Simulation summary

CuBS2 (space group Pca21), (010) surface by DFT-r2SCAN => surface energy 0.27 J m-2
CaCuP3 (space group P212121), (011) surface by DFT-r2SCAN => surface energy 0.72 J m-2
(ClF2)(PF6) (space group P-1, triclinic), (1 0 0) face by r2SCAN+rVV10 => surface energy 0.15 J m-2
Mg3Hf2TiPt6 (space group I4/mmm, tetragonal), (1 0 0) face by DFT-r2SCAN => surface energy 1.38 J m-2